Calculated properties

Y3Au4 in R-3, neutral vacant Au site (VAu) (site 3 of 3), Au-rich case, periodic cell with 28 atoms by r²SCAN -> ΔEf 1.90 eV